DFT results

compound, space group, system, method, remark, phonon-scattering resonance frequency f_res [THz]
InP, -, "P-site H (H_P), charge +2, H relaxed off the site", HSE06 (partly with r2SCAN force constants) + T-matrix, not checked against measurements; the defect's scattering is probably a little low; a weak resonance can come from the cell's size, 1.2
BN, F-43m, "As on N's site, charge +2", HSE06 (partly with r2SCAN force constants) + T-matrix, "not checked against measurements; the defect's scattering is probably a little low; a weak resonance can come from the cell's size; rough, as its electronic state depends on the k-points; the force constants are rough", 6.3
Ge, -, "Be on a lattice site (Be_Ge), charge -2", PBEsol (partly with r2SCAN force constants) + T-matrix, "not checked against measurements; from a small supercell, whose images affect the defect strongly; the host's gap nearly or wholly closes in this functional", 3.3
alpha-Al₂O₃, R3̄c, "Al-site Zr (Zr_Al), charge +1", PBEsol (partly with r2SCAN force constants) + T-matrix, not checked against measurements; the defect's scattering is probably a little low; a weak resonance can come from the cell's size, 4.1
AlN, -, "Al-site Y (Y_Al), neutral", r2SCAN + T-matrix, not checked against measurements, 3.8
3C-SiC, F-43m, "Ag on Si's site, neutral, 3 unpaired electrons", HSE06 (partly with r2SCAN force constants) + T-matrix, "not checked against measurements; leaves out scattering by the defect's spin or reorientation; from a small supercell, whose images affect the defect strongly", 3.8
GaP, -, "H at an interstitial site (Hᵢ), charge -1", r2SCAN + T-matrix, not checked against measurements; the defect's scattering is probably a little low; a weak resonance can come from the cell's size, 1.9
InAs, -, "In-site Mg (Mg_In), charge -1", PBEsol (partly with r2SCAN force constants) + T-matrix, not checked against measurements; the defect's scattering is probably a little low; a weak resonance can come from the cell's size; the change in the bonds probably reaches beyond the atoms calculated; the host's gap nearly or wholly closes in this functional, 2.2
GaN, -, "Ga-site Hg (Hg_Ga), charge -1", PBEsol (partly with r2SCAN force constants) + T-matrix, "not checked against measurements; the defect's scattering is probably a little low; a weak resonance can come from the cell's size; from a small supercell, whose images affect the defect strongly", 2.0
C, Fd3̄m, "O on a lattice site (O_C), charge -1, 1 unpaired electron", HSE06 (partly with r2SCAN force constants) + T-matrix, "not checked against measurements; leaves out scattering by the defect's spin or reorientation; rough, as its spin state depends on the k-points", 9.7
monoclinic Ga₂O₃, -, "Ga-site Zr (Zr_Ga), octahedral Ga site, charge +1", HSE06 (partly with r2SCAN force constants) + T-matrix, not checked against measurements; the defect's scattering is probably a little low; a weak resonance can come from the cell's size, 3.0
c-BP, -, "B-site Ta (Ta_B), charge +2, Ta relaxed off the site", PBEsol (partly with r2SCAN force constants) + T-matrix, "not checked against measurements; from a small supercell, whose images affect the defect strongly", 3.0
zinc-blende GeSi, -, "Ge-site Pd (Pd_Ge), ordered model, neutral", PBEsol (partly with r2SCAN force constants) + T-matrix, "not checked against measurements; rough, as its electronic state depends on the k-points; the real, disordered material conducts heat much less well; the force constants are rough", 1.1
ZnInGaO4, R3m, "La on In's site, ordered model, neutral", HSE06 (partly with r2SCAN force constants) + T-matrix, "not checked against measurements; the real, disordered material conducts heat much less well", 1.8
MgO, -, "Mg-site As (As_Mg), charge +1", HSE06 (partly with r2SCAN force constants) + T-matrix, not checked against measurements; the defect's scattering is probably a little low; a weak resonance can come from the cell's size, 4.0
GaAs, -, "Ga-site Er (Er_Ga), neutral", r2SCAN + T-matrix, not checked against measurements, 1.4
β-Si₃N₄, P6₃/m, "Si-site In (In_Si), charge -1", PBEsol (partly with r2SCAN force constants) + T-matrix, not checked against measurements; the defect's scattering is probably a little low; a weak resonance can come from the cell's size; this method makes the pure crystal's conductivity far too high, 3.4
diamond cubic Si, Fd-3m, "Tl on Si's site, charge -1", r2SCAN + T-matrix, not checked against measurements, 1.8
cubic BAs, -, "B-site Ru (Ru_B), charge +1", PBEsol (partly with r2SCAN force constants) + T-matrix, "not checked against measurements; from a small supercell, whose images affect the defect strongly", 2.8
B3 AlP, -, "P-site C (C_P), charge -1", r2SCAN + T-matrix, not checked against measurements; the defect's scattering is probably a little low; a weak resonance can come from the cell's size, 6.6